DFT results

a Si dangling bond (backed by three N) near the interface of Si3N4 on GaN(1-100), 5.0 Å into the amorphous Si3N4 from interface 2, total charge 0, reaction: Si• + H2 → Si-H + H / HSE06 hybrid DFT (remark: one path at one site in one model; the bonds that change differ from those named; the released atom ends up bonded, not free; an end point may not be fully relaxed; not checked against measurements) / IS energy referenced to the separated reactants, neutral dangling bond and gas-phase H2: 0.68 eV / relative energy of the transition state (zero: separated neutral dangling bond and H2 gas molecule): 1.12 eV / reaction energy for infinitely separated reactants and products: 0.78 eV